Simulation summary

crystal, symmetry, case, functional, result
SrLaAgAl, F-43m, with the lattice vectors of SrLaAgSn, DFT-r2SCAN, electron-phonon mass enhancement parameter λ 0.606; 300 K electron mean free path 3.515 nm
Ag5In, P-62m, -, r2SCAN+rVV10, atomic volume 17.6 Å^3/atom
RbK3Na4S4, I4mm, +1.8% shear strain between [100] and [001], DFT-r2SCAN, calculated bandgap energy 3.06 eV
Au2ZnSiS4, Pmn21, (001) in-plane biaxial strain of -2.4%, DFT-PBEsol, lowest zone-center optical phonon frequency (negative if imaginary) -27.06 cm-1